Within PBEsol, an ordered alloy formed by replacing 1 out of every 8 Al atoms with Ca in AlN (aluminium nitride) (space group P6$_3$mc) (wurtzite structure, neutral Al7CaN8 cell of symmetry Cm, in tension along [0001], other stresses relaxed) (remark: not checked against measurements; the cell distorts with no load, and only one orientation of that was followed; earlier instabilities weren't tested) is found to have an ideal tensile strength (first peak of the true stress) of 29.6 GPa, an engineering tensile strain at the peak stress of 13 % and a change in the ideal tensile strength from the pure host's of -27.9 %. Within RPBE, an ordered alloy formed by replacing 1 out of every 8 As atoms with P in GaAs (gallium(III) arsenide) (space group F$\bar{4}$3m) (electrically neutral F$\bar{4}$3m cell of Ga$_8$As$_7$P, tensile test along [111], fully relaxed apart from the imposed strain) (remark: not checked against measurements; earlier instabilities weren't tested) is found to have an ideal tensile strength (first peak of the true stress) of 9.82 GPa, an engineering tensile strain at the peak stress of 14 % and a change in the ideal tensile strength from the pure host's of 2.6 %.